Computed values

Formula  Symmetry  System  Method  Remark  Result
Sn₃Zr₅C  P6₃/mcm  neutral Sn-on-Zr antisite defect (8-fold site), 36-atom simulation cell  GGA-PBEsol  doubtful: the average over energy may be far from the value at the Fermi level itself, and can even change the other way  DOS near EF (about ±0.4 eV) 0.499 states/eV per atom
LaGa3  P63/mmc  neutral La-on-Ga antisite, 24-atom cell  HSEsol  -  DOS near EF (about ±0.4 eV) 0.319 states/eV per atom
Cr₂WMo₃Nb₂N₄  I4mm  -  r²SCAN  doubtful  DOS near EF (about ±0.4 eV) 0.412 states/eV per atom; spin polarization around the Fermi energy 10.11 %; largest local spin magnetic moment μ_spin 2.623 μ_B; formation energy referenced to the P4mm phases of NbMo₂CrN₂ and NbW₂CrN₂ -2.299 meV per atom
Hf₂Ge  I4/mcm  As at the Ge position, sublattice concentration 1/8  r²SCAN+rVV10  -  DOS near EF (about ±0.4 eV) 0.372 states/eV per atom
Al2B5N5As2  R3m  P substituting for N (site 4 of 5), 5% P  mBEEF  -  DOS near EF (about ±0.4 eV) 0.071 states/eV per atom
AuCuIn2Sn4  P2/m  -  GGA-PBEsol  -  DOS near EF (about ±0.4 eV) 0.437 states/eV per atom
Ca₅Sr₃  R3̄m  neutral Ca vacancy (site 1 of 3), 32-atom simulation cell  r²SCAN  -  DOS near EF (about ±0.4 eV) 1.140 states/eV per atom
RhW₃B₃  Cmcm  -  r²SCAN-L  -  DOS near EF (about ±0.4 eV) 0.409 states/eV per atom
Pt₁₅Fe₁₆Sb  I4/mmm  -  GGA-PBEsol  -  DOS near EF (about ±0.4 eV) 0.758 states/eV per atom; spin polarization around the Fermi energy -36.81 %; largest local spin magnetic moment μ_spin 2.896 μ_B
In₂YBa  P4/mmm  -  HSE06  -  DOS near EF (about ±0.4 eV) 0.535 states/eV per atom
SrZnSi  P63/mmc  neutral Sr vacancy, 24-atom cell  r²SCAN+SOC  -  DOS near EF (about ±0.4 eV) 0.396 states/eV per atom
Sc2IrPd3Si4  P-4m2  -  rMS-RPBEl  -  DOS near EF (about ±0.4 eV) 0.401 states/eV per atom
pyrite-type IrO₂  -  -  WC  -  DOS near EF (about ±0.4 eV) 0.615 states/eV per atom
TiRuP  P31m  -  rev-vdW-DF2  -  DOS near EF (about ±0.4 eV) 0.677 states/eV per atom
AgAuCa₂  Fm3̄m  Cu at the Au position, sublattice concentration 1/8  LDA  -  DOS near EF (about ±0.4 eV) 0.636 states/eV per atom
Sc₃SbSe₂  C2/c  -  r²SCAN  -  DOS near EF (about ±0.4 eV) 0.534 states/eV per atom